At the HSE level, a neutral Sr-site vacancy in SrIn$_{5}$ (space group P6/mmm) (36-atom supercell, Sr-rich conditions) (remark: doubtful: it includes the strain energy of another functional's geometry) shows a ΔE$_{f}$ of 2.08 eV. At the mTASK level, the Ag$_{2}$GeSSe$_{2}$ (010) surface (space group Cmc2$_{1}$) (thickness t = 10.7 Å) shows an IP of 5.42 eV. According to r²SCAN, the Sc$_{4}$IrCoNi$_{2}$ (11$\bar{2}$0) surface (space group R$\bar{3}$m) (thickness t = 8.9 Å) has a vacuum work function of 3.82 eV. According to LDA, the InAl$_{3}$N$_{4}$ (11$\bar{2}$0) surface (space group R3m) (thickness t = 4.8 Å) (remark: doubtful: it includes the strain energy of another functional's geometry) has a surface energy γ of 2.16 J m⁻². According to HSE, a N-on-O substitution (2-fold site) in CaGa$_{2}$As$_{2}$O$_{7}$ (space group R32) (1 out of 21) has a theoretical maximum gap around the Fermi energy of 2.468 eV, a theoretical occupied-unoccupied gap of 2.468 eV, a net μ$_{spin}$ per cell of 1 μB and a largest on-site spin moment of 0.684 μB. At the r²SCAN level, the (010) surface of Ta5Co (space group Cmmm) (13.3 Å film) shows a mean nearest-neighbour (NN) spacing of 2.657 Å, a vertical distance between the film's topmost and bottommost nuclei of 11.09 Å and a shortest interatomic distance d$_{min}$ of 2.514 Å. According to r²SCAN+rVV10, a F-on-O substitution (site 4 of 5) in ScAlTiO$_{5}$ (space group Cmc2$_{1}$) (1 out of 30) has an energy of substitution of 0.07 eV. At the r²SCAN level, the Co$_{3}$In$_{2}$O$_{8}$ (110) surface (space group C2/m) (thickness t = 9.9 Å) shows a mean nearest-neighbour (NN) spacing of 1.884 Å, a vertical distance between the film's topmost and bottommost nuclei of 8.853 Å and a shortest interatomic distance d$_{min}$ of 1.721 Å. At the GGA-PBEsol level, the TiAlN$_{2}$ (11$\bar{2}$0) surface (space group R$\bar{3}$m) (thickness t = 7.2 Å) shows a surface energy γ of 3.05 J m⁻². At the LDA level, the (110) surface of ScAg2Zn (space group P4mm) (4.7 Å film) shows an electronic density of states near the Fermi level (within about 0.2 eV) of 0.848 states/eV per atom. According to GGA-PBEsol, InAl4N5 (space group I-4) has a lowest optical-branch frequency at the BZ center (negative for an imaginary mode) of 196.6 cm-1. According to HSE, NiF$_{3}$ (space group R$\bar{3}$) (remark: doubtful: it includes the strain energy of another functional's geometry) has an E$_{form}$ of -1.86 eV per atom.